DFT results

According to r2SCAN on r2SCAN+rVV10 geometries, a C atom (bonded to 3 H and N; one of 8 alike) of intact adsorbed Hf(NMe2)4 on bare Si0.5Ge0.5(100), with buckled dimers (p(2×2)) (coverage 0.82 per nm²) (remark: one random arrangement of the alloy; a bond of the surface opens) has a ground-state q_Bader(C) of 0.39 e, a Bader atomic charge q(C) in the core-hole final state, hole charge counted of -0.77 e, a Bader electrons gained by the adsorbate upon core-hole creation (overestimates the charge transfer) of 0.28 and a range of initial-state C 1s core-level shifts among like atoms (max − min) of 0.70 eV.
According to r2SCAN on r2SCAN+rVV10 geometries, a C atom (bonded to H, 2 C and Pt; one of 3 alike) of intact adsorbed Pt(MeCp)Me3 on hydroxylated monoclinic ZrO₂(1̄11) surface (4.5 bridging OH/nm²) (θ = 0.75 nm⁻²) has a ground-state q_Bader(C) of -0.15 e, a Bader atomic charge q(C) in the core-hole final state, hole charge counted of -1.23 e, a Bader electrons gained by the adsorbate upon core-hole creation (overestimates the charge transfer) of 0.08 and a range of initial-state C 1s core-level shifts among like atoms (max − min) of 0.28 eV.
According to r2SCAN on r2SCAN+rVV10 geometries, a C atom (in C9H17N2Zr; bonded to H, 2 C and Zr; one of 5 alike) of the adsorbed product of the step ZrCp(NMe2)3 → Zr(C5H5)(NMe2)2* + NMe2* on bare monoclinic HfO2(-111) (coverage 0.76 per nm²) (remark: the product may have lower forms) has a ground-state q_Bader(C) of -0.15 e, a Bader atomic charge q(C) in the core-hole final state, hole charge counted of -1.28 e, a Bader electrons gained by the adsorbate upon core-hole creation (overestimates the charge transfer) of 0.20 and a range of initial-state C 1s core-level shifts among like atoms (max − min) of 0.24 eV.
According to r2SCAN on r2SCAN+rVV10 geometries, a C atom (bonded to H and 2 C; C-C 1.38 to 1.42 Å) of intact adsorbed HfCp(NMe2)3 on bare (0001) face of beta-Si₃N₄ (θ = 0.67 nm⁻²) (remark: the surface is metastable, as it has a lower form; partly dissociated, with a bond stretched by over 18%; at best metastable, as a reacted form is lower) has a ground-state q_Bader(C) of 0.01 e.
At the r2SCAN on r2SCAN+rVV10 geometries level, a C atom (bonded to 2 H, N and C; one of 6 alike) of intact adsorbed Ta(NtBu)(NEt2)3 on amorphous Al2O3 with 7.2 OH per nm² (coverage 0.45 per nm²) (remark: one small patch, and a learned potential made the glass; the surface is metastable, as it has a lower form; at best metastable, as a reacted form is lower) shows a ground-state q_Bader(C) of 0.47 e, a Bader atomic charge q(C) in the core-hole final state, hole charge counted of -0.74 e, a Bader electrons gained by the adsorbate upon core-hole creation (overestimates the charge transfer) of 0.05 and a range of initial-state C 1s core-level shifts among like atoms (max − min) of 0.47 eV.
According to r2SCAN on r2SCAN+rVV10 geometries, a C atom (in CH3; bonded to 3 H, and to Ga of the surface) of reacted AlMe2(OiPr) (split into C4H10AlO (on Ga and O) and CH3 (on Ga)) on bare (010) face of beta-Ga₂O₃ (θ = 0.73 nm⁻²) (remark: the surface is metastable, as it has a lower form; other products may be lower) has a ground-state q_Bader(C) of -0.39 e, a Bader atomic charge q(C) in the core-hole final state, hole charge counted of -1.22 e and a Bader electrons gained by the adsorbate upon core-hole creation (overestimates the charge transfer) of 0.38.
According to r2SCAN on r2SCAN+rVV10 geometries, a C atom (in C2H5Zn; bonded to 2 H, C and Zn) of the adsorbed product of the step N-H* + ZnEt2 → N-ZnEt* + C2H6 on TiN(111), with a full layer of NH in the places of the next N (coverage 1.08 per nm²) (remark: an idealized termination; the product may have lower forms; the hole is probably overscreened in this small cell) has a Bader atomic charge q(C) in the core-hole final state, hole charge counted of -1.12 e and a Bader electrons gained by the adsorbate upon core-hole creation (overestimates the charge transfer) of 0.48.
According to r2SCAN on r2SCAN+rVV10 geometries, a C atom (bonded to 3 H and N; one of 8 alike) of intact adsorbed Hf(NMe2)4 on bare NiSi (010) substrate (Pnma axes, b < a, c) (θ = 0.44 nm⁻²) (remark: the thin slab distorts; the surface is metastable, as it has a lower form; partly dissociated, with a bond stretched by over 18%; a charge-transfer final state, so the main line may lie higher) has a Bader atomic charge q(C) in the core-hole final state, hole charge counted of -0.78 e and a Bader electrons gained by the adsorbate upon core-hole creation (overestimates the charge transfer) of 0.47.